Simulation summary

formula & symmetry & case & functional & remark & result \\
\hline
the aqueous cleavage of the Si-Ge bond of Si(GeH3)2(OH)-GeH3 (a cluster model of SiGe) by water & - & 3 further explicit waters, in pure water, associative path & r2SCAN-D4/SMD//B3LYP-D4 & this method missed its lab check; the change with temperature is unreliable; a lower path may exist; ωB97M-V's barriers for Ge and SiGe are far above those from measured etch rates & log10 of the Eyring rate constant per bond (s⁻¹) in pure water at 80 °C -0.4; log10 of the Eyring rate constant per bond (s⁻¹) in pure water at 160 °C 0.5 \\
monoclinic (P21/c) ZrO2 with In on 6.25% of the cation sites and compensating vacancies on 1.56% of the O sites & - & clamped to the polar phase's (001) plane at 0% biaxial strain, in its own lowest orientation, one quasi-random Zr30In2O63 cell & PBEsol & not checked against measurements & smallest pseudocubic lattice constant 5.060 Å; b$_{pc}$ (a$_{pc}$ ≤ b$_{pc}$ ≤ c$_{pc}$) 5.257 Å; longest pseudocubic lattice parameter 5.297 Å \\
Ru(CH$_{2}$CHCH$_{2}$)$_{2}$* + H* -> Ru(CH$_{2}$CHCH$_{2}$)* + CH$_{3}$CHCH$_{2}$* on Ru (0001) & - & - & harmonic transition-state theory on r2SCAN+rVV10//rev-vdW-DF2 & the same calculation in rev-vdW-DF2 missed its lab check on barriers; the barrier may be far too high, as the path may not begin at the reactant's lowest pose & log10 of the forward reaction rate per site in s⁻¹ at unit coverages and 200 °C -6.3; log10 of the forward reaction rate per site in s⁻¹ at unit coverages and 300 °C -2.8; log10 of the forward reaction rate per site in s⁻¹ at unit coverages and 400 °C -0.3; base-10 logarithm of the per-site reverse rate constant in s⁻¹ at 300 °C and unit coverages 0.6 \\
InGaZnO$_{4}$ in the amorphous state & - & Zn atom (bonded to 4 O; 2.25 Å from the defect) at an O vacancy (charge +2; the missing O was bonded to 3 In and 1 Zn; nearest metals In at 2.1 Å, Zn at 2.2 Å, In at 2.4 Å, In at 2.9 Å and Ga at 3.0 Å) & LAK on r2SCAN geometries & such values missed their lab check; a learned potential made the glass & ⁶⁷Zn quadrupole coupling constant (C_Q) 24.4 MHz \\
C at the Σ5 (310)[001] symmetric tilt grain boundary in fcc Rh & - & solute coverage 1.09 atoms/nm² & RPBE & the same calculation in r2SCAN missed its lab check & minimum segregation energy over all sites, relative to the most stable bulk Rh site (negative if bound) -0.71 eV \\
first transition state in the aqueous cleavage of the Ge-Ge bond of Ge(GeH3)(OH)2-GeH3 (a cluster model of germanium) by HF with H3O⁺ & - & 3 further explicit waters, etchant at 1 mol/L, its parts already together, associative path; at this point: Ge-F forms and 2 H transfers & B3LYP-D4/C-PCM & - & Ge(central)–Ge(leaving) bond length 2.437 Å; imaginary frequency magnitude 126 1/cm; incipient Ge–F bond length 2.227 Å; attack angle relative to the bond to the leaving group 84 deg \\
gaseous CH2FCl & - & name: chlorofluoromethane & ωB97M-V//ωB97X-D3(BJ) & not checked against measurements; spin-contaminated; not a one-electron transition, so may not be a spectrum's first strong band & VDE of the anionic complex of weakly interacting fragments 3.92 eV \\
w-aluminium nitride & - & diffusion of Al-site In via Al vacancies, path: the lowest for long-range travel within one plane, charge -3 & HSE06 & a rival form or path lies close; not checked against measurements & lowest principal component of the activation elastic dipole tensor, transition state minus the orientation average of the ground state (positive if the crystal expands) -14.6 eV; middle eigenvalue of ΔP = P$_{saddle}$ − ⟨P$_{ground}$ state⟩, with ⟨ ⟩ the average over orientations (positive for lattice expansion) 0.6 eV; ΔP$_{max}$, largest principal elastic dipole of the transition state after subtracting the orientation-averaged ground-state dipole (positive for dilatation of the crystal) 6.0 eV \\
gas-phase reaction ZnMe(NHEt) → ZnHMe + HN=CHMe & - & - & PBE0-D3(BJ) & not checked against measurements & one-step activation enthalpy at 298 K 163.0 kJ/mol; one-step entropy change on activation at 298 K and 1 bar -7 J/(mol K) \\
the aqueous cleavage of the Si-O bond of Si(OPO(OH)2)(OSiH3)2-OSiH3 (a cluster model of SiO2) by water & - & 3 further explicit waters, in pure water, associative path & PBE0-D3(BJ)/SMD//B3LYP-D4 & this method missed its lab check & G(reactant complex) − G(separated reactants) at 25 °C -27.8 kJ/mol; G(TS1) − G(separated reactants) for Si–O formation at 25 °C 22.6 kJ/mol; free-energy difference at 25 °C (first intermediate, an adduct, minus separated reactants) 20.3 kJ/mol; relative Gibbs energy of TS2 (hydrogen transfer, 25 °C, separated reactants as zero) 21.6 kJ/mol; Gibbs free energy of the second intermediate (adduct) relative to the separated reactants at 25 °C 18.5 kJ/mol; ΔG(separated reactants → adduct IM3) at 25 °C 34.7 kJ/mol \\
monoclinic zirconium(IV) oxide & P2$_{1}$/c, #14 & vacancy–Cl defect pair (Va$_{Zr}$–Cl$_{O}$), charge -3, on the O site with 3 Zr at 2.05 to 2.16 Å, atom: O with 2 Zr at 1.92 to 2.00 Å, 2.2 Å from the defect & HSE06 ΔSCF on r2SCAN geometries & such values missed their lab check & ΔE$_{B}$(O 1s) relative to the same site in the perfect lattice -1.37 eV; O 1s core-level binding energy shift relative to the average over O sites in the perfect crystal -1.62 eV \\
a-SiCN:H with 21 at.% H (modeled as Si$_{46}$N$_{32}$C$_{26}$H$_{28}$) & - & reaction Si-H + H2O → Si-OH + H2 of one molecule with one Si-H bond, at one 1.49 Å bond picked for a low transition state and for a low product, with the attacked Si bonded to 1 H and 3 N, and the leaving H to 1 Si, in the product & r2SCAN+rVV10 & the glass is a bond-switching model & net atomic charge on the attacked Si (Bader) 3.12 e; partial charge (Bader) on the molecule's O -1.46 e \\